Calculated properties

Q: What does r²SCAN ΔSCF on r²SCAN+rVV10 geometries give for a surface Hf atom (bonded to 6 O, and to O of the adsorbate; 1.5 Å below the adsorbate-free surface's top heavy atom) beside intact adsorbed HCHO on am-HfO2 with a surface OH concentration of 6.7 per nm² (areal coverage of 0.84 per square nanometer) (remark: its lab check passed, but had no case like this; one small patch, and a learned potential made the glass; at best metastable, as a reacted form is lower; a bond of the surface opens; less sure for a transition metal in a compound)?
A: The Hf 4f7/2 relative binding energy (substrate line set to zero) is 0.89 eV, the initial-state part of BE(Hf 4f7/2) − BE(substrate Hf 4f7/2) is 0.60 eV and the final-state term of ΔEB(Hf 4f7/2) relative to the substrate peak is 0.29 eV.